Simulation summary

Fe3Mn [P4/mmm] | PBEsol | total magnetic moment per atom: 1.79 Bohr magnetons per atom
Fe3C (triiron carbide) [P6322] | PBEsol | total magnetic moment per atom: 1.37 Bohr magnetons per atom; vs experiment: Fe3C (cementite, Pnma): saturation moment per atom 1.2 μB (291 K, average per Fe atom at 18 C)
NbTaK2O6 [R3m], superlattice with 2/2 periodicity | HSE06 | optical absorption threshold at 10 per micron: 4.603 eV | optical reflectivity at a wavelength of 589 nm: 12.88 % | n at 589 nm: 2.119 | extinction coefficient k at 589 nm: 0.000 | n at 193 nm: 2.314 | extinction coefficient k at 193 nm: 1.221; vs experiment: KTa0.5Nb0.5O3 (alloy): refractive index 2.275 (film, at 488 nm)
CdTi [P4/nmm] | r²SCAN | crystal density: 7.093 g/cm3 | ⟨dNN⟩: 2.863 Å | cell parameter a: 2.893 Å | unit-cell parameter c: 8.969 Å | average distance from Cd to its 14 nearest neighbors: 3.191 Å; vs experiment: a = 2.904, c = 8.954 Å (B11)